## HgGePAs in Cc, monoclinic
DFT-LDA results
mean atomic volume: 23 Å³ per atom

## Hf4CoAg in P4/mmm, tetragonal
DFT (PBEsol) results
mean atomic volume: 18 Å³ per atom